Calculated properties

formula  case  functional  remark  result
Si-site B complexed with H in the vicinity of the Si(001)–Si3N4 interface  distance from interface 1 into the Si: 0.7 Å  HISS  one site in one model; a metastable level in HSE06; includes a wider rearrangement of the stack; the same calculation in HSE06 missed its lab check  (+2/+1) charge transition level above the Si VBM 0.04 eV
an O vacancy near the interface of HfO2/SiO2 on Si(001) (model 2)  0.1 Å into the amorphous SiO2 from interface 3, the second interface of SiO2 with HfO2, at a site bonded to 1 Hf + 1 Si  HISS  one site in one model; a nearby site is lower; a lower state of another sort isn't counted; includes a wider rearrangement of the stack; not converged with the cell's size; the same calculation in HSE06 missed its lab check  (+2/0) charge transition level above the Si VBM 0.78 eV
interstitial O near the SiO2/Si(110) interface  site in a-SiO2 at 4.8 Å from interface no. 1, coordinated by 2 Si in the 0 state and by 2 Si in the -2 state  r²SCAN  one site in one model; one charge is only metastable; the defect moves or rebonds away from this site; not converged with the cell's size; its depth differs with its charge; the same calculation in HSE06 missed its lab check  (0/-2) charge transition level above the Si VBM -0.32 eV; (-1/-2) charge transition level above the Si VBM -0.94 eV
oxygen vacancy near the Al2O3/Si(001) interface  bottom Si(001)/a-Al2O3 interface #2, 5.3 Å into the a-Al2O3, site bonded to 3 Al  HISS  one site in one model; includes a wider rearrangement of the stack; not converged with the cell's size; a lower structure may be missing; the same calculation in HSE06 missed its lab check  (+2/0) charge transition level above the Si VBM 1.11 eV
an O vacancy near the interface of Si4O5N2 on Si(001)  4.7 Å into the amorphous Si4O5N2 from interface 1  HSE06  one site in one model; one charge is only metastable; the defect moves or rebonds away from this site; its rebonding leaves an atom further out short of a bond; this method missed its lab check  (+2/+1) charge transition level above the Si VBM -0.35 eV
substitutional Hf_Si near the interface of HfO2 with an Si(001) substrate  1.3 Å into the Si from interface 2, the lower (001) face of Si against HfO2, at a site bonded to 4 Si  HSE06  one site in one model; a metastable level; includes a wider rearrangement of the stack  (-1/-2) charge transition level above the Si VBM 1.06 eV; E_CBM(Si) − ε(-1/-2) 0.07 eV; thermodynamic transition level ε(-1/-2) relative to the valence band maximum of amorphous HfO2 3.91 eV; EC − Et (-1/-2, a-HfO2) 1.64 eV
a Si vacancy near the interface of pseudomorphic Si0.5Ge0.5 on Si(001)  7.5 Å into the Si from interface 1, at a site bonded to 4 Si  HSE06  one site in one model; this method missed its lab check  (-1/-2) charge transition level above the Si VBM 0.88 eV; E_CBM(Si) − ε(-1/-2) 0.25 eV